DFT results

PBEsol run on trigonal NbSi3C4 [P3m1], P(C) (site 2 of 4), 1 of 16 replaced finished: energy of substitution = 0.47 eV
PBEsol run on SiGe [R-3m], C substituting for Ge, under -1% of biaxial strain in the (0001) plane ({111} on the underlying cubic axes), 1 in 14 finished: energy of substitution = 1.39 eV
PBE run on 4H-Ge [P63/mmc], Al substituting for Ge (site 2 of 2), 1 in 32 finished: energy of substitution = 0.26 eV
BLYP run on Ge3Sn [P3m1], Al substituting for Ge (next to 1 Ge and 3 Sn), 1 in 27 (remark: doubtful: it includes the strain energy of another functional's geometry) finished: energy of substitution = -0.16 eV